- orthorhombic Ga<sub>3</sub>AlP<sub>4</sub> in Amm2, No. 38: HSE06 calculated energy gap 2.3 eV
- tetragonal HfZr<sub>3</sub>Ag<sub>2</sub> in P4mm, No. 99: r²SCAN density of states N(E) averaged over approximately E<sub>F</sub> ± 0.2 eV 0.499 states/eV per atom